At the r2SCAN+D3(BJ) level, Sb2SeSi2Te5 (P1) shows a mean shortest distance from Se to any other atom of 2.280 Å. At the r²SCAN level, Mg2Se3SiTe (Cm) shows a mean shortest distance from Se to any other atom of 2.283 Å and a mean shortest distance from Te to any other atom of 2.501 Å.